## short-circuited capacitor of (001)-oriented monoclinic Hf0.5Zr0.5O2 (space group P21/c) with (110)-oriented iridium electrodes, 8 cation planes thick, ordered alloy, clamped to the polar phase's lattice, twofold axis a along the polar phase's long axis, fcc Ir strained to fit the film, abrupt single-domain model
r2SCAN+rVV10 results
remark: not checked against measurements
relative energy E_rel (reference: same electrode/film/electrode stack with a polar film): -18 meV per formula unit
contribution of both interfaces and the field to the energy difference from the polar capacitor: 0.15 J m-2

## (100) slab of the tetragonal P42/nmc polymorph of ZrO2 between short-circuited Pt(110) capacitor plates, 8 cation planes thick, clamped to the polar phase's lattice, pseudocubic indices, fourfold axis in the plane along the polar phase's long axis, fcc Pt strained to fit the film, abrupt single-domain model
LDA on r2SCAN+rVV10 geometries results
remark: not checked against measurements; the electrode is strained by up to 5.3%; an electrode reconstructed; an electrode reconstructed in the reference capacitor
relative energy E_rel (reference: same electrode/film/electrode stack with a polar film): 36 meV per formula unit
contribution of both interfaces and the field to the energy difference from the polar capacitor: 0.03 J m-2

## shorted capacitor of tetragonal (P42/nmc) ZrO2 (100) between RuAl(110) electrodes, 8 cation planes thick, clamped to the polar phase's lattice, pseudocubic indices, fourfold axis in the plane along the polar phase's long axis, CsCl-type RuAl strained to fit the film, abrupt single-domain model
r2SCAN+rVV10 results
remark: not checked against measurements
relative energy E_rel (reference: same electrode/film/electrode stack with a polar film): 23 meV per formula unit
contribution of both interfaces and the field to the energy difference from the polar capacitor: -0.10 J m-2